DFT results

[PBEsol, quasi-harmonic to first order] cobalt phosphosulfide (Pca21, #29): average linear thermal expansion coefficient at 300 K (PBEsol) = 6.7 ×10⁻⁶ K⁻¹, DFT-PBEsol average linear TEC in the range 300–1000 K = 7.8 ×10⁻⁶ K⁻¹, mode-averaged Grüneisen parameter at 300 K calculated with the PBEsol functional = 1.34, (∂P/∂T)_V at 300 K from PBEsol = 3.52 MPa/K
[PBEsol, quasi-harmonic to first order] Li4NF (I41/a, #88): average linear thermal expansion coefficient at 300 K (PBEsol) = 16.2 ×10⁻⁶ K⁻¹, DFT-PBEsol average linear TEC in the range 300–1000 K = 20.9 ×10⁻⁶ K⁻¹, mode-averaged Grüneisen parameter at 300 K calculated with the PBEsol functional = 0.80, (∂P/∂T)_V at 300 K from PBEsol = 2.58 MPa/K
[PBEsol, quasi-harmonic to first order] LuY2O4Br (Cmcm, #63): average linear thermal expansion coefficient at 300 K (PBEsol) = 7.4 ×10⁻⁶ K⁻¹, DFT-PBEsol average linear TEC in the range 300–1000 K = 8.5 ×10⁻⁶ K⁻¹, mode-averaged Grüneisen parameter at 300 K calculated with the PBEsol functional = 1.23, (∂P/∂T)_V at 300 K from PBEsol = 2.54 MPa/K
[PBEsol, quasi-harmonic to first order] U2Mo3Si4 (P21/c, #14): average linear thermal expansion coefficient at 300 K (PBEsol) = 5.6 ×10⁻⁶ K⁻¹, DFT-PBEsol average linear TEC in the range 300–1000 K = 6.3 ×10⁻⁶ K⁻¹, mode-averaged Grüneisen parameter at 300 K calculated with the PBEsol functional = 1.24